{"compound": "CrMnO4", "space_group": "Cmmm", "method": "PBE", "electronic density of states near the Fermi level (within about 0.2 eV) [states/eV per atom]": 0.280, "spin polarization near the Fermi level [%]": -75.16, "maximum local spin moment [μB]": 2.453}
{"compound": "Pt4SiGe3", "space_group": "Pm", "system": "-3.6% biaxial strain in the (001) plane", "method": "PBEsol", "electronic density of states near the Fermi level (within about 0.2 eV) [states/eV per atom]": 0.477}
{"compound": "AlGaPSb", "space_group": "R3m", "system": "(0001) plane strained biaxially by -1.5%", "method": "LDA", "remark": "doubtful", "electronic density of states near the Fermi level (within about 0.2 eV) [states/eV per atom]": 0.037}
{"compound": "FeRu", "space_group": "P4/mmm", "system": "+0.5% uniaxial strain along [100]", "method": "PBE", "remark": "doubtful", "electronic density of states near the Fermi level (within about 0.2 eV) [states/eV per atom]": 1.419, "average electron speed at the Fermi level [10⁵ m/s]": 4.272, "strain energy per atom [meV atom⁻¹]": 0.378, "uniaxial stress (tension positive) [GPa]": 2.159}
{"compound": "C3Ge2", "space_group": "R3m", "system": "(0001) plane strained biaxially by -1%", "method": "r2SCAN", "electronic density of states near the Fermi level (within about 0.2 eV) [states/eV per atom]": 0.147}
{"compound": "NiZn", "space_group": "R-3m", "system": "CuPt-type input structure", "method": "PBE", "electronic density of states near the Fermi level (within about 0.2 eV) [states/eV per atom]": 0.768, "average electron speed at the Fermi level [10⁵ m/s]": 4.173, "E − E(CsCl-type) [meV atom⁻¹]": 98.71}
{"compound": "Si2TiZr", "space_group": "Pmn2_1", "system": "(001) plane strained biaxially by -4.5%", "method": "revPBE", "electronic density of states near the Fermi level (within about 0.2 eV) [states/eV per atom]": 0.333}
{"compound": "GeNiPt3Si3", "space_group": "Pm", "method": "PBE", "electronic density of states near the Fermi level (within about 0.2 eV) [states/eV per atom]": 0.296}
{"compound": "MoNTi", "space_group": "P3m1", "system": "lattice parameters set to TiMoC values", "method": "TPSS", "electronic density of states near the Fermi level (within about 0.2 eV) [states/eV per atom]": 0.464, "average electron speed at the Fermi level [10⁵ m/s]": 4.693}
{"compound": "Mo4Ti", "space_group": "Fmmm", "method": "PBE", "electronic density of states near the Fermi level (within about 0.2 eV) [states/eV per atom]": 0.825}
{"compound": "lanthanum monosilicide", "space_group": "Cmcm", "system": "lattice parameters set to YbSi values", "method": "optB88-vdW", "electronic density of states near the Fermi level (within about 0.2 eV) [states/eV per atom]": 0.765, "average electron speed at the Fermi level [10⁵ m/s]": 3.553}
{"compound": "MoN2Nb", "space_group": "Pmm2", "method": "PBEsol", "electronic density of states near the Fermi level (within about 0.2 eV) [states/eV per atom]": 0.388}
{"compound": "CoSi4TaTi2", "space_group": "Pmmm", "method": "PBE", "electronic density of states near the Fermi level (within about 0.2 eV) [states/eV per atom]": 0.848}
{"compound": "HfN3Zr2", "space_group": "I4/mmm", "method": "PBE", "electronic density of states near the Fermi level (within about 0.2 eV) [states/eV per atom]": 0.308}
{"compound": "AsGa3Sb2", "space_group": "P3m1", "system": "+3.6% axial strain in the [1-100] direction", "method": "PBE", "electronic density of states near the Fermi level (within about 0.2 eV) [states/eV per atom]": 0.032}
{"compound": "MoN4Ti2V", "space_group": "Cm", "system": "(010) plane strained biaxially by +2.4%", "method": "LDA", "electronic density of states near the Fermi level (within about 0.2 eV) [states/eV per atom]": 0.470}
{"compound": "TiPtPd2Si4", "space_group": "Pm", "system": "on the lattice of TiPtNi2Si4", "method": "PBEsol", "electronic density of states near the Fermi level (within about 0.2 eV) [states/eV per atom]": 0.417}
{"compound": "Ni2GaSb", "space_group": "Pmn21", "system": "+2.4% uniaxial strain along [001]", "method": "PBEsol", "electronic density of states near the Fermi level (within about 0.2 eV) [states/eV per atom]": 0.339, "strain energy per atom [meV atom⁻¹]": 1.976, "uniaxial stress (tension positive) [GPa]": 1.691}
{"compound": "AgAlCu", "space_group": "Imm2", "system": "3 GPa", "method": "SCAN", "electronic density of states near the Fermi level (within about 0.2 eV) [states/eV per atom]": 0.211, "average electron speed at the Fermi level [10⁵ m/s]": 11.45}
{"compound": "S2Se2TaW", "space_group": "P-6m2", "method": "LDA (VWN)", "electronic density of states near the Fermi level (within about 0.2 eV) [states/eV per atom]": 0.464}
{"compound": "zirconium ditelluride", "system": "sheet", "method": "PBE+SOC", "electronic density of states near the Fermi level (within about 0.2 eV) [states/eV per atom]": 0.313}
{"compound": "MoCoSi4", "space_group": "P4/mmm", "method": "r2SCAN", "electronic density of states near the Fermi level (within about 0.2 eV) [states/eV per atom]": 0.317}
{"compound": "KLaO6Ru2", "space_group": "I-42m", "system": "(001) plane strained biaxially by -0.75%", "method": "PBEsol", "electronic density of states near the Fermi level (within about 0.2 eV) [states/eV per atom]": 0.596, "spin polarization near the Fermi level [%]": -13.54, "maximum local spin moment [μB]": 1.033, "strain energy per atom [meV atom⁻¹]": 1.201, "average in-plane stress (tensile positive) [GPa]": -2.212}
{"compound": "NbO4Ru", "space_group": "Cmmm", "system": "(100) plane strained biaxially by +0.8%", "method": "PBE", "electronic density of states near the Fermi level (within about 0.2 eV) [states/eV per atom]": 0.594, "spin polarization near the Fermi level [%]": -49.84, "maximum local spin moment [μB]": 0.653, "strain energy per atom [meV atom⁻¹]": 2.139, "average in-plane stress (tensile positive) [GPa]": 3.776}